Simulation summary

IrPd7Bi2Sb6 (P-3m1) / DFT (r2SCAN) / bulk modulus B0 116 GPa
CdMnSiO5 (C2/c) / DFT (r2SCAN) / density ρ 5.32 g cm⁻³ / energy relative to competing phases 35 meV/atom / cohesive energy (E_coh) 5.11 eV per atom
In3BO3 (P63/m) / DFT (r2SCAN) / formation enthalpy -1.49 eV per atom
WMoO6 (P-1) / r²SCAN+rVV10 / rigidity modulus 52 GPa / Young's modulus of elasticity 111 GPa